| formula | space group | theory | mean electron effective mass [m_e] |
|---|---|---|---|
| Ti3Pt4Bi4 | I-42m | DFT-r2SCAN | 0.48 |
| Rb2Cd2Po2S | C2/m | r²SCAN+rVV10 | 0.17 |
| Zn2IrBr8 | C2/m | r²SCAN+rVV10 | 6.30 |
| KLi2MoF6 | C2 | r²SCAN+U | 0.65 |
| GdFeTeO6 | P-31c | r²SCAN+U | 16.00 |
| SrAlF5 (strontium aluminum fluoride) | P212121 | DFT-r2SCAN | 0.52 |
| Na2TcBr6 | P21/c | r²SCAN+rVV10 | 3.80 |
| NbBO4 | I-4 | DFT-r2SCAN | 3.40 |